First-principles data

Within r²SCAN+rVV10, AgCd2InSe4 (space group Pmn2_1, no. 31) is found to have a volume per atom of 28.0 Å³ per atom.
Within r2SCAN, B2O12Pb3Ti3 (space group P31m, no. 157) is found to have a volume per atom of 12.7 Å³ per atom.